Relaxed structures from a DFT study of interstitial H near the interface of Al2SiO5 on GaN(0001)

They can include metastable forms and reference structures, such as a clean host or a free molecule. Learned potentials proposed many of the starting structures, and made any amorphous part.

A periodic cell (Al60Ga150H9N150O152Si30, charge -1), relaxed in HSE06:
551
Lattice="11.037 11.47 0 -11.92 11.47 0 0.5053 -0.5656 23.5528" pbc="T T T"
N 0.993 10.137 0.04
N -8.335 12.396 0.04
N 3.145 12.398 0.029
N 0.467 1.664 0.068
N 2.694 3.963 0.093
N -3.408 5.551 0.078
N -1.2 7.846 0.065
N -4.247 8.603 0.051
N 7.237 8.601 0.051
N -10.486 10.137 0.053
N -2.102 10.873 0.074
N 9.379 10.871 0.086
N 0.025 13.134 0.06
N 2.253 15.436 0.094
N -3.845 17.02 0.084
N -1.638 19.316 0.077
Ga 3.637 7.535 0.536
Ga -3.462 12.195 0.5
Ga 8.016 12.196 0.504
Ga -6.537 12.964 0.501
Ga 4.943 12.965 0.495
Ga 3.193 19.006 0.543
Ga 1.417 5.297 0.633
Ga -1.608 6.005 0.613
Ga -4.787 6.823 0.63
Ga -5.633 9.833 0.568
Ga 5.848 9.831 0.563
Ga -8.663 10.558 0.603
Ga 2.817 10.557 0.589
Ga -4.348 15.201 0.553
Ga 7.13 15.202 0.55
Ga -7.413 15.984 0.585
Ga 4.065 15.985 0.585
Ga 0.976 16.768 0.638
Ga -2.048 17.475 0.625
Ga -5.226 18.293 0.631
Ga -0.795 3.004 0.653
Ga 0.583 8.332 0.654
Ga -2.546 9.084 0.722
Ga -11.814 11.381 0.726
Ga -0.335 11.38 0.716
Ga -9.679 13.664 0.699
Ga 1.798 13.663 0.691
Ga -1.235 14.471 0.653
Ga 0.143 19.802 0.668
Ga -2.987 20.551 0.733
N -3.881 3.739 2.515
N -7.864 7.562 2.537
N 3.617 7.559 2.523
N -5.634 9.881 2.531
N 5.849 9.881 2.522
N 2.759 10.62 2.544
N -3.448 12.157 2.481
N 8.028 12.159 2.484
N -6.522 12.914 2.481
N 4.96 12.917 2.47
N -4.321 15.208 2.518
N -0.79 2.98 2.596
N 1.425 5.292 2.578
N -1.656 6.034 2.564
N -4.758 6.809 2.584
N 0.559 8.331 2.579
N -2.537 9.104 2.633
N -8.723 10.618 2.561
N -11.826 11.379 2.641
N -0.348 11.379 2.627
N -9.629 13.663 2.621
N 1.845 13.665 2.61
N -1.23 14.447 2.596
N -7.41 15.964 2.552
N 4.068 15.968 2.553
N 0.984 16.766 2.587
N -2.094 17.507 2.578
N -5.196 18.28 2.583
N 0.119 19.803 2.597
N -2.976 20.569 2.646
Ga -2.57 2.468 3.179
Ga 2.749 4 3.202
Ga -0.335 4.769 3.22
Ga -3.434 5.524 3.183
Ga -6.534 6.288 3.175
Ga 4.946 6.286 3.169
Ga 1.885 7.061 3.225
Ga -1.212 7.814 3.218
Ga -4.323 8.593 3.207
Ga 7.151 8.594 3.213
Ga -7.399 9.34 3.182
Ga 4.08 9.339 3.17
Ga -10.476 10.116 3.243
Ga 1.004 10.115 3.227
Ga -2.123 10.896 3.232
Ga 9.347 10.898 3.232
Ga -5.202 11.656 3.173
Ga 6.27 11.654 3.174
Ga -8.275 12.396 3.202
Ga 3.205 12.401 3.183
Ga -3.009 13.935 3.18
Ga -6.087 14.698 3.166
Ga 5.392 14.698 3.163
Ga 2.308 15.466 3.198
Ga -0.777 16.233 3.221
Ga -3.876 16.994 3.187
Ga 1.442 18.532 3.239
Ga -1.649 19.286 3.24
Ga 0.527 1.702 3.256
Ga 0.087 13.164 3.258
N -2.555 2.462 5.133
N -3.434 5.522 5.138
N -6.533 6.291 5.132
N 4.954 6.283 5.118
N -1.231 7.821 5.149
N 4.074 9.348 5.12
N -7.408 9.352 5.144
N 6.276 11.648 5.132
N -5.194 11.651 5.133
N 3.197 12.422 5.125
N -2.992 13.929 5.134
N -6.083 14.697 5.122
N 5.394 14.704 5.119
N -3.87 16.991 5.142
N 0.538 1.696 5.198
N 2.742 3.992 5.157
N -0.332 4.761 5.162
N 1.872 7.059 5.156
N -4.325 8.594 5.156
N 7.152 8.595 5.162
N -10.491 10.122 5.187
N 0.994 10.116 5.16
N -2.103 10.887 5.176
N 9.363 10.89 5.174
N -8.286 12.402 5.158
N 0.1 13.154 5.201
N 2.302 15.462 5.153
N -0.775 16.223 5.164
N 1.427 18.534 5.182
N -1.654 19.298 5.183
Ga 0.092 -0.088 5.832
Ga 2.312 2.214 5.814
Ga -0.791 2.981 5.791
Ga -3.881 3.737 5.767
Ga 4.512 4.51 5.771
Ga 1.436 5.286 5.813
Ga -1.662 6.037 5.776
Ga -4.769 6.799 5.767
Ga 6.707 6.799 5.769
Ga -7.835 7.568 5.797
Ga 3.646 7.566 5.783
Ga 0.541 8.332 5.791
Ga -2.552 9.096 5.795
Ga 8.918 9.099 5.8
Ga -5.648 9.866 5.79
Ga 5.813 9.862 5.811
Ga -8.723 10.62 5.82
Ga 2.764 10.634 5.786
Ga -3.427 12.153 5.8
Ga 8.035 12.158 5.797
Ga -6.523 12.923 5.78
Ga 4.951 12.927 5.776
Ga 1.873 13.678 5.81
Ga -1.226 14.436 5.794
Ga -4.319 15.202 5.768
Ga 4.07 15.979 5.772
Ga 0.992 16.74 5.797
Ga -2.101 17.502 5.779
Ga 0.112 19.812 5.829
Ga -0.325 11.36 5.859
N -0.782 2.979 7.739
N -3.878 3.734 7.719
N 4.508 4.498 7.721
N -1.662 6.024 7.717
N -4.778 6.797 7.718
N 6.714 6.793 7.718
N 3.674 7.532 7.702
N -7.836 7.566 7.742
N 0.489 8.317 7.696
N -2.565 9.094 7.747
N -5.658 9.869 7.742
N 2.782 10.7 7.7
N -3.412 12.149 7.749
N 8.049 12.156 7.743
N -6.532 12.925 7.726
N 4.954 12.95 7.721
N -1.215 14.434 7.742
N -4.314 15.196 7.72
N 4.061 15.985 7.725
N 0.993 16.75 7.743
N -2.085 17.503 7.72
N 0.085 -0.095 7.794
N 2.306 2.206 7.78
N 1.441 5.298 7.754
N 8.923 9.093 7.75
N 5.795 9.861 7.759
N -8.734 10.617 7.783
N -0.312 11.334 7.82
N 1.861 13.693 7.777
N 0.122 19.83 7.78
Ga -3.43 5.53 8.307
Ga -1.221 7.816 8.348
Ga -5.195 11.662 8.345
Ga 6.259 11.653 8.343
Ga -3.866 17.001 8.303
Ga 0.523 1.7 8.389
Ga -2.545 2.473 8.37
Ga 2.747 4.021 8.387
Ga -0.315 4.77 8.354
Ga -6.535 6.282 8.398
Ga 4.946 6.276 8.385
Ga 1.895 7.149 8.419
Ga -4.329 8.582 8.358
Ga 7.132 8.588 8.361
Ga -7.411 9.33 8.425
Ga -2.097 10.858 8.429
Ga 9.342 10.869 8.42
Ga -8.278 12.395 8.404
Ga 3.206 12.414 8.391
Ga 0.093 13.135 8.398
Ga -2.977 13.937 8.374
Ga -6.095 14.713 8.359
Ga 5.384 14.722 8.361
Ga 2.309 15.479 8.391
Ga -0.765 16.22 8.355
Ga 1.444 18.53 8.387
Ga -1.653 19.294 8.358
Ga 3.959 9.314 8.47
Ga 1.103 10.03 8.508
Ga -10.492 10.14 8.468
H 2.252 8.905 9.161
N -3.402 5.548 10.235
N -3.845 17.014 10.229
N -2.532 2.491 10.331
N -0.316 4.742 10.308
N 4.941 6.252 10.349
N -1.157 7.814 10.296
N -4.335 8.567 10.298
N 7.158 8.567 10.305
N -5.212 11.695 10.269
N 6.274 11.704 10.268
N -2.97 13.963 10.336
N -6.103 14.731 10.307
N 5.374 14.737 10.31
N -0.752 16.229 10.306
N 1.454 18.524 10.32
N -1.61 19.281 10.295
N 0.503 1.689 10.355
N 2.744 3.985 10.357
N -6.538 6.258 10.358
N 1.889 6.997 10.368
N -7.408 9.297 10.378
N 4.122 9.304 10.444
N -2.175 10.862 10.412
N 9.31 10.863 10.398
N -8.279 12.378 10.374
N 3.199 12.383 10.372
N 0.059 13.171 10.364
N 2.298 15.474 10.363
N -10.501 10.17 10.482
N 0.947 10.206 10.597
Ga -1.637 6.042 10.845
Ga -4.322 15.263 10.849
Ga -2.091 17.51 10.843
Ga 2.289 2.194 10.878
Ga -3.879 3.795 10.85
Ga -4.756 6.778 10.884
Ga 6.716 6.777 10.873
Ga -5.631 9.882 10.894
Ga 5.869 9.89 10.917
Ga -6.518 12.936 10.934
Ga 4.959 12.934 10.933
Ga 1.847 13.665 10.884
Ga 0.139 19.792 10.939
Ga -0.783 3.001 10.97
Ga 4.496 4.505 11.031
Ga 1.429 5.266 10.972
Ga 0.612 8.327 10.951
Ga -2.558 9.016 10.992
Ga 8.918 9.021 10.994
Ga 11.043 11.406 11.04
Ga -3.483 12.186 10.958
Ga 7.996 12.188 10.958
Ga -1.217 14.48 10.972
Ga 4.057 15.975 11.037
Ga 0.991 16.77 10.955
Ga -7.84 7.52 11.104
Ga 3.637 7.517 11.113
Ga -8.664 10.59 11.105
Ga 2.814 10.58 11.127
Ga -0.446 11.419 11.077
H -2.476 8.637 12.479
H -2.857 20.165 12.486
O -5.488 10.329 12.611
O 6.06 10.391 12.618
O 2.23 2.086 12.742
O -3.906 3.833 12.701
O -1.681 5.668 12.695
O -4.628 6.412 12.674
O -4.353 15.307 12.699
O -2.131 17.154 12.692
O -5.071 17.882 12.662
O 0.988 8.143 12.784
O -3.596 12.565 12.829
O 7.914 12.569 12.832
O -6.473 13.296 12.795
O 5.011 13.298 12.799
O 1.792 13.564 12.754
O 0.507 19.665 12.751
O -0.39 0.373 12.9
O -0.383 3.15 12.883
O 4.151 4.159 12.91
O 1.185 5.424 12.879
O 3.576 7.053 12.898
O -8.197 10.463 12.88
O 3.328 10.503 12.904
O -0.862 11.884 12.922
O -0.812 14.648 12.884
O 3.719 15.64 12.913
O 0.739 16.937 12.858
O 3.12 18.553 12.884
Al -4.821 13.745 13.411
Al 6.67 13.737 13.411
Al 0.615 1.777 13.508
Al -0.344 4.823 13.49
Al -3.28 5.433 13.494
Al 0.167 13.266 13.52
Al -0.787 16.32 13.482
Al -3.73 16.907 13.495
Al -8.061 13.724 13.597
Al 3.423 13.715 13.603
Al 2.132 6.67 13.766
Al 1.718 18.122 13.787
Al -2.433 11.682 13.885
Al 9.067 11.665 13.881
O -3.339 10.109 13.998
O 8.161 10.098 14.026
Si -5.023 10.081 14.092
Si 6.474 10.089 14.102
Si 0.565 8.817 14.194
Si 0.115 20.287 14.186
Al -5.107 7.049 14.276
Al 6.347 7.049 14.256
Si 4.264 4.781 14.433
O 1.354 10.197 14.449
Si -8.616 10.812 14.376
Si 2.877 10.822 14.393
Si 3.846 16.241 14.441
O -0.975 8.904 14.457
O -10.147 10.204 14.452
O -1.415 20.321 14.508
O -3.335 7.048 14.607
O -5.517 8.652 14.631
O 5.95 8.657 14.601
O -8.467 12.38 14.649
O -3.8 18.509 14.607
O 3.005 12.393 14.683
O 5.552 5.609 14.824
Al -2.634 8.65 14.828
O 5.123 17.083 14.834
O -2.727 4.492 14.878
Al 8.837 8.628 14.853
O -3.153 15.961 14.867
O 2.945 5.519 15.102
O 1.151 7.538 15.098
O -4.813 13.884 15.085
O 6.675 13.87 15.086
O -7.834 14.735 15.129
O 3.666 14.731 15.131
O 2.518 16.982 15.097
O 0.735 19.011 15.075
O 0.782 1.716 15.182
O -5.439 11.188 15.158
O 6.058 11.18 15.185
O 0.333 13.193 15.195
O -0.289 5.247 15.268
O -0.726 16.736 15.262
O -2.22 12.242 15.466
O 9.285 12.23 15.463
O -7.924 10.294 15.832
O 3.564 10.301 15.851
Si -1.715 4.763 16.028
Si -2.153 16.242 16.024
Al 0.105 6.755 16.439
O 8.611 9.219 16.426
O -2.849 9.252 16.402
Al -0.33 18.237 16.425
Al 1.077 0.836 16.572
Al -6.305 11.102 16.641
Al 0.638 12.31 16.58
Si -5.246 13.914 16.58
Si 6.24 13.905 16.58
Al 5.178 11.095 16.658
Al -8.284 13.874 16.73
Al 3.205 13.861 16.727
O -1.378 3.373 16.849
O -6.608 12.993 16.835
O 4.877 12.986 16.842
O -1.815 14.855 16.849
O -10.697 10.592 16.887
O 0.782 10.593 16.884
O 1.765 3.512 16.955
Al 2.775 5.043 16.953
O -1.778 6.114 16.961
Al -2.431 12.84 17.014
Al 9.053 12.832 17.008
O 1.323 14.989 16.954
Al 2.339 16.509 16.957
O -2.224 17.593 16.955
O -5.326 15.361 17.232
O 6.158 15.352 17.231
O -9.22 12.46 17.301
O 2.257 12.462 17.319
O 1.467 6.18 17.428
O -0.307 8.159 17.398
Al -8.814 10.646 17.383
Al 2.665 10.648 17.398
O 1.031 17.656 17.413
O -0.741 19.629 17.399
O -4.143 13.091 17.536
O 7.342 13.081 17.537
Al 0.23 3.246 17.685
O 3.998 3.883 17.745
O 3.894 6.613 17.703
Al -0.211 14.721 17.685
O 3.561 15.345 17.74
O 3.454 18.075 17.696
O -4.763 6.767 17.754
O 6.712 6.778 17.761
Si -3.325 9.704 17.818
Si 8.152 9.695 17.839
O -4.936 10.135 17.762
O 6.541 10.129 17.781
O -0.17 1.393 17.873
O -0.614 12.868 17.875
Si 0.403 9.431 17.969
Si -0.033 20.901 17.973
Al -3.041 6.731 18.23
O -9.44 9.059 18.189
O 2.032 9.058 18.193
O -7.257 10.803 18.203
O 4.221 10.804 18.22
O -2.549 11.194 18.228
O 8.935 11.184 18.23
Al -3.483 18.204 18.232
Al 1.977 18.793 18.448
Si -6.158 6.889 18.53
Si 5.318 6.893 18.538
Al 2.414 7.323 18.454
Al -6.374 15.546 18.601
Al 5.107 15.544 18.598
O -3.024 8.445 18.8
O 8.456 8.441 18.827
O -0.16 4.097 19.145
O -0.6 15.57 19.147
Al -6.031 10.054 19.209
Al 5.445 10.053 19.223
O -0.228 10.206 19.2
Al -1.167 11.628 19.246
Al 10.315 11.624 19.248
O -0.662 21.674 19.206
O -2.637 5.308 19.274
O -6.507 8.3 19.268
O 4.966 8.299 19.288
O -3.077 16.781 19.273
Al -4.383 13.202 19.396
Al 7.1 13.203 19.399
O -2.31 2.541 19.453
O -2.755 14.015 19.454
O 5.368 5.577 19.559
O -5.728 14.285 19.648
O 5.754 14.285 19.647
O 4.925 17.047 19.555
Si -1.706 4.085 19.657
Si -2.147 15.558 19.656
O -4.826 11.552 19.978
O 6.664 11.554 19.986
O 2.069 6.96 20.059
O 1.627 18.43 20.051
O -0.789 0.902 20.901
O -1.232 12.375 20.898
O -6.132 10.016 21.073
O 5.356 10.018 21.08
O 1.42 2.567 21.321
O -1.342 3.81 21.284
O 2.322 4.726 21.32
O -2.092 7.309 21.307
O -3.451 9.841 21.347
O -10.178 11.096 21.319
O 1.298 11.095 21.307
O -4.253 13.454 21.345
O 7.227 13.464 21.346
O 0.979 14.04 21.32
O -1.782 15.284 21.285
O 1.881 16.198 21.321
O -2.525 18.767 21.317
O -5.134 7.492 21.355
O 6.355 7.487 21.354
O -8.557 9.039 21.378
O 2.927 9.044 21.369
O 8.038 9.839 21.353
O -7.311 14.094 21.423
O 4.167 14.098 21.42
Al -2.038 2.144 21.536
Al -5.824 5.874 21.517
Al 5.665 5.87 21.519
O 0.282 6.025 21.477
Si 2.416 6.354 21.503
O 4.05 6.678 21.51
Al -6.877 8.435 21.544
Al 4.607 8.433 21.533
O 0.234 8.644 21.457
Si -4.73 10.792 21.48
Si 6.759 10.791 21.484
Al -2.48 13.616 21.534
Si -5.68 14.407 21.519
Si 5.799 14.411 21.518
O -5.225 15.948 21.506
O 6.247 15.955 21.505
O -0.139 17.503 21.49
Si 1.962 17.828 21.502
O 3.599 18.151 21.512
O -0.211 20.119 21.47
Al 0.465 4.233 21.592
Al 0.025 15.703 21.596
Al -3.557 8.129 21.709
Al 7.931 8.126 21.708
Al 0.831 0.992 21.766
Al 3.049 3.208 21.804
Si -9.961 9.591 21.834
Si 1.518 9.59 21.822
Al 0.391 12.462 21.76
Al 2.608 14.681 21.804
Si -0.607 7.315 21.864
Si -1.043 18.786 21.877
H -2.947 4.998 22.613
H -1.595 10.229 22.61
H 9.887 10.225 22.623
H -7.883 11.832 22.574
H 3.598 11.837 22.564
H -3.378 16.468 22.619
N -4.745 11.126 23.252
N 6.739 11.128 23.252
N -2.011 1.931 23.432
N 2.312 6.523 23.37
N -2.453 13.402 23.43
N -5.605 14.159 23.421
N 5.873 14.162 23.418
N 1.87 17.995 23.379
N 0.211 4.17 23.521
N -6.009 5.717 23.537
N 5.474 5.714 23.534
N -6.852 8.741 23.504
N 4.63 8.739 23.494
N -0.23 15.641 23.527
